## Zn3In2O6 (P21/m)
r2SCAN shifted to the HSE06 gap results
refractive index n (λ → ∞): 1.98
ε_∞: 3.90
refractive index at 589 nm: 2.07
long-wavelength refractive-index anisotropy: 0.028
birefringence at 589 nm: 0.044
direct absorption onset at α = 1 μm⁻¹: 2.44 eV

## YPd2Pt (P4/mmm)
r2SCAN meta-GGA results
worst-axis ρ_0λ: 14.9 ×10⁻¹⁶ Ω m²

## Ba2ScInS5 (Cmc21)
r2SCAN+rVV10 results
convex hull distance ΔE_hull: 14 meV atom⁻¹
cohesive energy: 4.95 eV atom⁻¹
mass density: 4.30 g/cm3

## C10H12IN3 (P-1)
r2SCAN+rVV10 results
mean Bader charge on carbon atoms: 0.12 e
mean Bader charge on hydrogen atoms: 0.09 e
mean Bader charge on nitrogen atoms: -0.53 e
mean Bader charge on iodine atoms: -0.72 e

## Ca6TiO8 (Fm-3m)
r2SCAN meta-GGA results
formation enthalpy: -3.28 eV atom⁻¹

## CaBi2RuO6 (C2)
r2SCAN meta-GGA results
bulk/shear modulus ratio: 2.61
P-wave velocity V_P: 3.40 km s⁻¹
transverse sound velocity: 1.71 km s⁻¹
v_m: 1.92 km s⁻¹
Debye temperature: 237 K
minimum lattice thermal conductivity: 0.65 W/(m K)

## Ca2LaInO (P4/mmm)
r2SCAN meta-GGA results
Ca-3d N(E_F) per eV per Ca atom: 0.16
La-5d N(E_F) per eV per La atom: 0.26
La-4f N(E_F) per eV per La atom: 0.022
In-5s N(E_F) per eV per In atom: 0.001
In-5p N(E_F) per eV per In atom: 0.081
O-2p N(E_F) per eV per O atom: 0.001

## ZrAgInGa (Pmmm)
r2SCAN meta-GGA results
abs(C_Q) for Ga: 43.7 MHz
maximum gallium nuclear quadrupole resonance (NQR) frequency: 22.1 MHz

## CsNpSnSe3 (P21/m)
r2SCAN+rVV10 results
zz component of the Cs electric-field-gradient tensor in its principal axis system: -6.78 ×10²¹ V/m²
EFG asymmetry (Cs): 0.34
abs(C_Q) for Cs: 0.562 MHz
maximum cesium nuclear quadrupole resonance (NQR) frequency: 0.119 MHz
zz component of the Sn electric-field-gradient tensor in its principal axis system: -11.4 ×10²¹ V/m²
EFG asymmetry (Sn): 0.18

## Fr3Sn2Br9 (P-3m1)
r2SCAN+rVV10 results
intensity reflection coefficient at 450 nm: 10 %
intensity reflection coefficient at 550 nm: 10 %
intensity reflection coefficient at 633 nm: 8 %
intensity reflection coefficient at 650 nm: 8 %

## Y4GeBi2 (I-42d)
r2SCAN+rVV10 results
C11: 136 GPa
C12: 45.1 GPa
C13: 29.0 GPa
C33: 120 GPa
C44: 24.2 GPa
C66: 35.1 GPa

## Sr2CuUS5 (Cmc21)
HSE06 hybrid DFT results
calculated direct band gap: 1.16 eV

## AgCuHgSnSe4 (I-4)
r2SCAN+rVV10 results
zz component of the Sn electric-field-gradient tensor in its principal axis system: 2.04 ×10²¹ V/m²
EFG asymmetry (Sn): 0.00
zz component of the Se electric-field-gradient tensor in its principal axis system: 24.0 ×10²¹ V/m²
EFG asymmetry (Se): 0.59

## CsReH2Br8 (C2/m)
r2SCAN+rVV10 results
formation enthalpy: -0.62 eV atom⁻¹

## C4H7BrINS2 (Cc)
r2SCAN+rVV10 results
C11: 17.9 GPa
C12: 14.8 GPa
C13: 7.7 GPa
C22: 22.3 GPa
C23: 7.6 GPa
C33: 20.5 GPa

## CaPdAl9 (P63/mmc)
r2SCAN meta-GGA results
Ca-3d N(E_F) per eV per Ca atom: 0.26
Pd-4d N(E_F) per eV per Pd atom: 0.13
Al-3p N(E_F) per eV per Al atom: 0.22